Simulation summary

| Compound | Space group | System | Method | Remark | Result |
|---|---|---|---|---|---|
| α-quartz SiO2 | P3221 | C on Si's site next to a vacancy of Si | HSE06 | C_Si–v_Si(0) may not be converged; the host may rearrange around C_Si–v_Si(-1); C_Si–v_Si can rearrange into a lower defect | (-/0) thermodynamic transition level above the valence band edge 3.93 eV; (-/0) thermodynamic transition level below the conduction band edge 3.85 eV |
| tetragonal Sr3BN3 | P4/mmm, No. 123 | Co(Sr), Wyckoff position 1a (0, 0, 0) | HSE06 | - | (0/2+) thermodynamic transition level above the valence band edge 0.06 eV; (0/2+) thermodynamic transition level below the conduction band edge 1.27 eV; (-/0) thermodynamic transition level above the valence band edge 1.16 eV; (-/0) thermodynamic transition level below the conduction band edge 0.16 eV |
| monoclinic Cu2GaAlSe2S2 | C2, No. 5 | Mg(Cu), Wyckoff position 2a (0, 0, 0) | HSE06 | further charges may be stable | (-/+) thermodynamic transition level above the valence band edge 2.14 eV; (-/+) thermodynamic transition level below the conduction band edge 0.04 eV |
| cubic Sc2O3 | Ia-3, No. 206 | V(O)–Mg(Sc) pair | r2SCAN | - | (0/+) thermodynamic transition level above the valence band edge 3.12 eV; (-/0) thermodynamic transition level above the valence band edge 3.90 eV |
| orthorhombic Cd2ZnTe2Se | Cmc21, No. 36 | F(Te) | HSE06 | - | (-/+) thermodynamic transition level above the valence band edge 1.42 eV; (-/+) thermodynamic transition level below the conduction band edge 0.33 eV |
| monoclinic HfO2 | P21/c, No. 14 | Y(Hf)–Y(Hf) pair | PBE0 | - | (-/0) thermodynamic transition level above the valence band edge 1.04 eV; (2-/-) thermodynamic transition level above the valence band edge 1.18 eV |
| orthorhombic Si2N2O | Cmc21, No. 36 | H(i)–V(O) pair | HSE06 | the atom fills the vacancy | (-/+) thermodynamic transition level above the valence band edge 3.75 eV; (-/+) thermodynamic transition level below the conduction band edge 2.85 eV |
| zinc blende GaAs | - | V(Ga)–As(Ga) pair | HSE06 | As_Ga–v_Ga can rearrange into a lower defect | (-/0) thermodynamic transition level above the valence band edge 0.28 eV; (-/0) thermodynamic transition level below the conduction band edge 1.07 eV; (2-/-) thermodynamic transition level above the valence band edge 1.27 eV; (2-/-) thermodynamic transition level below the conduction band edge 0.08 eV |